DFT results

Within SevenNet-0 (machine-learned potential), Ni3Si5As in No. 156 is found to have an elastic tensor component C11 of 173.4 GPa, an elastic tensor component C12 of 154.7 GPa, an elastic tensor component C13 of 134.9 GPa, an elastic tensor component C33 of 191.4 GPa and an elastic tensor component C44 of -1.05 GPa.
Al5PAs2Sb2 in R3m was studied in r²SCAN, where its ρ_calc equals 3.728 g/cm^3, its average nearest-neighbour interatomic distance equals 2.488 Å, its lattice parameter a equals 4.126 Å and its average distance from the Al site to its 4 nearest neighbors equals 2.532 Å.
Ti4O5 in No. 87 was studied in r²SCAN+rVV10, where its DOS within ~0.2 eV of EF equals 0.434 states/eV per atom.
Hf4CN3 in C2/m (+1.5% biaxial strain in the (001) plane) was studied in optB88-vdW, where its DOS within ~0.2 eV of EF equals 0.275 states/eV per atom.
Within GGA-PBEsol, rock-salt CsBr in Fm-3m is found to have a calculated direct gap Eg,dir of 4.338 eV. Experiment gives CsBr (Pm-3m) a band gap of 7.3 eV.
Within Stillinger-Weber (force field), Cd2Hg2S2TeSe in No. 6 (uniaxial [001] strain of +0.8%) is found to have a volume per atom of 27.8 Å^3/atom.
RuCo2NiSi8 in No. 10 (biaxially strained by -3.6% in the (100) plane) was studied in SevenNet-l3i5 (machine-learned potential), where its volume per atom equals 13.2 Å^3/atom.
Within PBEsol+D3(BJ), AlB3N4 in No. 44 (P = 3 GPa) is found to have a calculated band-gap energy of 1.89 eV.
Within GGA-PBE, Cu2NiSe3 in No. 187 is found to have a ΔHf of -0.09 eV per atom.
VMo3Te2S6 in Pm (+1.6% uniaxial strain along [100], other dimensions held) was studied in r²SCAN, where its calculated band-gap energy equals 0.00 eV.
Within r²SCAN, MgCd3ZnTe5 in No. 8 (biaxially strained by +1% in the (001) plane) is found to have a volume per atom of 33.8 Å^3/atom.
Within GGA-PBE, InGaAl6N8 in No. 12 (remark: doubtful: it includes the strain energy of another functional's geometry) is found to have a ΔHf of -0.92 eV per atom.